Calculated properties

crystal	symmetry	method	average electron effective mass [mₑ]
Hf2TiPd4Sb4	I-42m	r2SCAN	1.00
Ba2H2Se	P-3m1	r2SCAN+rVV10	0.69
monoclinic Cs₂SiTe₄	C2/m, no. 12	r2SCAN+rVV10	0.89
triclinic C₁₅H₁₅ClN₂O₃	P1̄, no. 2	r2SCAN+rVV10	4.60
monoclinic Rb₂HgTeS	P2₁/m, no. 11	r2SCAN+rVV10	0.26
monoclinic Ca₃CePu₂N₆	C2/m, no. 12	r2SCAN	8.60
monoclinic C₇H₆AgF₃N₄O₃S	P2₁, no. 4	r2SCAN+rVV10	2.20
monoclinic C₃H₆KNO₅	P2₁/c, no. 14	r2SCAN+rVV10	4.00
hexagonal Fr₄K₂BiSb	P6̄m2, no. 187	r2SCAN+rVV10	0.12
monoclinic Tl₂BiFeO₆	C2/c, no. 15	r2SCAN+U	2.30
orthorhombic vanadium(III) oxychloride	Pmmn, no. 59	r2SCAN+U+rVV10	4.60
tetragonal Fr₄KBr₅	I4/m, no. 87	r2SCAN+rVV10	0.35
orthorhombic CePtH₅	Imm2, no. 44	r2SCAN	0.77
monoclinic Na₃PdIn₂O₆	C2/m, no. 12	r2SCAN	4.60
monoclinic C₁₀H₁₆O	P2₁, no. 4	r2SCAN+rVV10	14.00
K5AgCl6	C2/m	r2SCAN+rVV10	0.50
AgTeO3	P21/c	r2SCAN	1.00
Hf(H2PO4)(PO4)·2H2O	P21	r2SCAN+rVV10	3.90
hexagonal Ba₃Rh(CN)₃	P6₃/m, no. 176	r2SCAN	0.75
C36H22F10	P-1	r2SCAN+rVV10	2.70
C11H6Cl2FN	P-1	r2SCAN+rVV10	4.70
C18H14N4O6Zn	P-1	r2SCAN+rVV10	4.30
RbLiAc2S4	Cmcm	r2SCAN+rVV10	0.67
monoclinic Co₂O(PO₄)	C2/c, no. 15	r2SCAN+U	5.80